{"compound": "clean tungsten (110) surface", "system": "reaction [C4H9S]* + MoOF4 → F* + [C4H9S]MoOF3* at a full inhibitor layer of butanethiol (bound by BuSH → C4H9S* + ½ H2; 6.1 per nm²), at a gas pressure of 10 Pa, in a 1.48 nm² simulation cell", "method": "transition-state theory on r²SCAN+rVV10", "remark": "not checked against measurements; from a constrained structure, not a true saddle; the adsorbed precursor is ionized, so this holds only at about one per cell; the top may be a constrained point on the way into the layer; with estimated vibrations", "log10 of the prefactor of the reaction from the adsorbed state in s⁻¹ (400 °C)": 11.0, "log10 of the rate constant of the reaction from the adsorbed state in s⁻¹ (400 °C)": -3.1}
{"compound": "amorphous HfO2 with 6.7 OH per nm², carrying the product of Ru(chd)(CO)3 → Ru(chd)(CO)2* + CO", "system": "reaction Ru(chd)(CO)2* + H2 → RuH(CO)2(chd·H)* (and then RuC8H10O2 leaves to the gas), 1.19 nm² cell", "method": "HSE06-D3(BJ)//r²SCAN+rVV10", "remark": "not checked against measurements; one patch of a glass that a learned potential made", "reaction energy (from the separated reactants to the adsorbed products) [eV]": -0.52, "reaction energy (from the separated reactants to the separated products) [eV]": 0.79, "desorption energy of the gaseous product [eV]": 1.31}
{"compound": "bare W-terminated (0001) surface of WC", "system": "tetrakis(dimethylamido)hafnium adsorbed on a full inhibitor layer of (dimethylamino)trimethylsilane (bound by SiMe3(NMe2) → SiC4H12N* + CH3*; 1.1 per nm²), 0.88 nm² surface unit cell", "method": "transition-state theory on rev-vdW-DF2//r²SCAN+rVV10", "remark": "not checked against measurements; with estimated vibrations", "Arrhenius activation energy of molecular desorption (250 °C) [eV]": 0.77, "log10 of the rate constant of molecular desorption in s⁻¹ (150 °C)": 9.9, "log10 of the rate constant of molecular desorption in s⁻¹ (250 °C)": 11.7, "log10 of the rate constant of molecular desorption in s⁻¹ (350 °C)": 12.8}
{"compound": "Cu2O(100) with 5.6 bridging OH per nm² (a model of copper's native oxide), carrying the product of O-H* + RuCpEt(CO)2 → O-RuEt(CO)2* + CpH", "system": "reaction RuEt(CO)2* + H2 → RuH(CO)2* + C2H6, at a gas pressure of 10 Pa, in a 1.43 nm² simulation cell", "method": "transition-state theory on rev-vdW-DF2//r²SCAN+rVV10", "remark": "not checked against measurements; a higher saddle may lie on the way; the path was followed in a higher electronic state; the precursor's own reaction is doubtful", "Arrhenius activation energy of the reaction from the adsorbed state (250 °C) [eV]": 1.10, "log10 of the rate constant of the reaction from the adsorbed state in s⁻¹ (250 °C)": -0.2, "log10 of the reaction probability per collision (250 °C)": -13.2}
{"compound": "a-Al2O3 with an OH site density of 7.2 sites/nm²", "system": "reaction C8H11O3Si* + H2 → C8H12O3Si + H* at a full inhibitor layer of trimethoxy(phenyl)silane (bound by SiPh(OMe)3 + H* → SiC8H11O2* + CH4O; 1.8 per nm²), 1.11 nm² surface unit cell", "method": "r²SCAN+rVV10", "remark": "this method missed its lab check on layers' densities and losses; crowded by its periodic images; one patch of a glass that a learned potential made; the slab has a lower form", "activation barrier (from the adsorbed state) [eV]": 1.86, "transition-state energy (relative to the separated reactants) [eV]": 1.77}
{"compound": "a-Ta2O5 (4.7 OH/nm²) bearing O-Mo(PhEt)(PhEt·H)* formed by O-H* + Mo(PhEt)2 → O-Mo(PhEt)(PhEt·H)*", "system": "reaction Mo(PhEt)(PhEt·H)* + H2 → MoH(PhEt)* + PhEt·H2, at a gas pressure of 10 Pa, in a 1.27 nm² simulation cell", "method": "transition-state theory on optB88-vdW//r²SCAN+rVV10", "remark": "not checked against measurements; a lower path may exist; a structure isn't fully relaxed; one patch of a glass that a learned potential made; the precursor's own reaction is doubtful; the reference surface isn't in its lowest form; the saddle may be that of another motion; the slab has a lower form; the surface rearranged as it relaxed", "log10 of the reverse rate constant in s⁻¹ (250 °C)": 11.4, "log10 of the reaction probability per collision (250 °C)": -7.8}
{"compound": "clean TiN(100)", "system": "dicarbonyl(cyclopentadienyl)(ethyl)ruthenium adsorbed on a full inhibitor layer of acetylacetone (enol) (bound by Hacac → C5H7O2* + ½ H2; 3.4 per nm²), less one molecule per cell,, at a gas pressure of 10 Pa, in a 1.78 nm² simulation cell", "method": "transition-state theory on optB88-vdW//r²SCAN+rVV10", "remark": "not checked against measurements; its electronic state is in doubt; with estimated vibrations", "log10 of the equilibrium fractional coverage by the intact molecule, ignoring reactions (250 °C)": -9.0}
{"compound": "a-SiO2 with an OH site density of 4.1 sites/nm²", "system": "reaction O-H* + Ir(MeCp)(chd) → O-Ir(chd)* + MeCpH (Ir(MeCp)(chd) = (1,3-cyclohexadiene)(methylcyclopentadienyl)iridium) at a full inhibitor layer of (dimethylamino)trimethylsilane (bound by SiMe3(NMe2) + H* → SiC3H9* + C2H7N; 2.8 per nm²), less one molecule per cell,, at a gas pressure of 10 Pa, in a 1.45 nm² simulation cell", "method": "transition-state theory on optB88-vdW//r²SCAN+rVV10", "remark": "not checked against measurements; one patch of a glass that a learned potential made; the slab has a lower form; with estimated vibrations", "Arrhenius activation energy of the reaction from the adsorbed state (250 °C) [eV]": 1.71, "log10 of the rate constant of the reaction from the adsorbed state in s⁻¹ (250 °C)": -3.0, "log10 of the reverse rate constant in s⁻¹ (250 °C)": 8.1, "log10 of the rate constant of desorption of the gaseous product in s⁻¹ (250 °C)": 12.3, "log10 of the reaction probability per collision (250 °C)": -13.3}